PBE0 run on KHSe (P2_1/m) (remark: doubtful: it relaxed to a cell whose proportions differ from the given one's by over 8%) finished: theoretical band gap = 4.4 eV
mTASK run on CaNiN (P4/mmm), +0.8% uniaxial strain along [001] finished: density of states within about 0.2 eV of the Fermi level = 0.453 states/eV per atom, mean Fermi velocity = 5.112 10⁵ m/s
mTASK run on AuC6F5 (Cmcm) finished: theoretical band gap = 2.3 eV
SevenNet-0 (machine-learned potential) run on Hg2Mg5S7 (I-4m2) finished: lowest optical phonon at the zone centre (negative if imaginary) = 23.66 cm⁻¹
WC run on antiperovskite Ba3SnO (Pm-3m), -3% biaxial strain in the (001) plane finished: energy relative to the unstrained cell = 18.28 meV/atom, mean in-plane stress, positive in tension = -3.326 GPa
PBEsol+DMFT run on MnFeCoNi (R3m), +3% biaxial strain in the (0001) plane finished: theoretical band gap = 0.0 eV
r²SCAN run on Pd6AuCu2Sn3 (Pmmm), -1.5% biaxial strain in the (010) plane (remark: without LO-TO splitting) finished: highest zone-center phonon frequency = 203 cm⁻¹
r²SCAN run on Al4GeSb2Se (I-42m) finished: formation energy = -0.3 eV per atom
r²SCAN run on PuSe2 (P4/nmm) finished: net magnetic moment = 1.6 μB per atom
PBEsol run on CdTeO4 (Pmn2_1) (remark: doubtful) finished: mean electronic relative permittivity = 4.519, long-wavelength refractive index (mean over directions) = 2.126
WC run on B1 SnC (remark: doubtful: it includes the strain energy of another functional's geometry) finished: formation energy = 1.2 eV per atom
HSE06 run on CdSnZnSe3 (P3m1) finished: density of states within about 0.2 eV of the Fermi level = 0.068 states/eV per atom
HSE06 run on CaCoNiGe2 (I-4m2) (remark: doubtful: it includes the strain energy of another functional's geometry) finished: formation energy = -0.5 eV per atom
r²SCAN run on Mg4IrPtAl2 (P-6m2), at 2 GPa finished: reflectance at 589 nm = 43.96 %, refractive index at 589 nm = 2.940, extinction coefficient at 589 nm = 2.337, refractive index at 193 nm = 1.329, extinction coefficient at 193 nm = 1.735
rVV10 run on β-tetrathiafulvalene (C6H4S4), at 2 GPa finished: lowest optical phonon at the zone centre (negative if imaginary) = 34.00 cm⁻¹
rev-vdW-DF2 run on F (Cmce) finished: volume = 15 Å³ per atom
optB86b-vdW run on Y4Sb3Bi (Cmmm) finished: density of states within about 0.2 eV of the Fermi level = 0.138 states/eV per atom
MS1 run on CeCu2Sn2 (I4/mmm) finished: volume = 21 Å³ per atom
optB88-vdW run on NaAc2FeS6 (Fm-3m) finished: density of states within about 0.2 eV of the Fermi level = 0.723 states/eV per atom, spin polarisation near the Fermi level = -55.68 %, largest spin moment on one atom = 1.977 μB
PBEsol run on TaTi2Si3C6 (P3m1) finished: volume = 12 Å³ per atom
PBEsol run on FeIr2 (Fmmm) finished: volume = 13 Å³ per atom
rSCAN run on AgHS (Aem2) finished: theoretical band gap = 2.0 eV
PBEsol run on ScGaAl2N4 (Pm), Pm order with 62% unlike pairs finished: volume = 12 Å³ per atom
r²SCAN run on LaZn4Ga2 (Cmmm) finished: volume = 18 Å³ per atom
PBEsol run on Hg2Ge2TeSe (P2_1/m) finished: reflectance at 589 nm = 67.35 %, refractive index at 589 nm = 3.389, extinction coefficient at 589 nm = 4.718, refractive index at 193 nm = 0.831, extinction coefficient at 193 nm = 1.685
LDA run on In4Ga2Te3Se3 (P3m1) finished: theoretical smallest direct gap = 0.163 eV
PET-OMAD-S (machine-learned potential) run on Zr3InN2 (P6_3/mmc) finished: volume = 15 Å³ per atom
r²SCAN run on Sn7Ge4Si (P3m1) finished: volume = 30 Å³ per atom
HSE06 run on CaCu6Ge2 (P4/mmm) finished: formation energy = -0.2 eV per atom
SevenNet-0 (machine-learned potential) run on BiAlF6 (R-3) finished: elastic constant C44 = 32.63 GPa, Poisson's ratio (Hill average) = 0.132, longitudinal speed of sound in a polycrystal = 3.167 km/s, transverse speed of sound in a polycrystal = 2.063 km/s, elastic Debye temperature = 268.6 K
PET-OMAD-S+D3(BJ) (machine-learned potential) run on C4H6O2Se2 (P-1) (remark: without LO-TO splitting) finished: highest zone-center phonon frequency = 3074 cm⁻¹
SCAN run on AsTe (Fm-3m) finished: density of states within about 0.2 eV of the Fermi level = 0.481 states/eV per atom, mean Fermi velocity = 16.28 10⁵ m/s